MoSi2Ta2 (space group P4/mbm, no. 127) was studied in BEEF-vdW, where its volume per atom equals 15 Å³ per atom.
Ag12Sn2BiAs (space group I4/mmm) was studied in MACE-MPA-0 (machine-learned potential), where its volume per atom equals 20 Å³ per atom.
Within MACE-MPA-0 (machine-learned potential), AgCuIrNi5 (space group Immm, no. 71) is found to have a volume per atom of 12 Å³ per atom.
Within r²SCAN+rVV10, Ni12Si7Zr2 (space group P-3, no. 147) (-3.6% biaxial strain in the (11-20) plane) is found to have a volume per atom of 12 Å³ per atom.